Computed values

Compound & Space group & Case & Theory & Remark & Total magnetic moment per cell [μB] & Maximum site-projected spin moment [μB] \\
\hline
KFeS2 & C2/c & Sb substituting for S, 1 in 16 & GGA-PBE & doubtful & 0.001 & 2.768 \\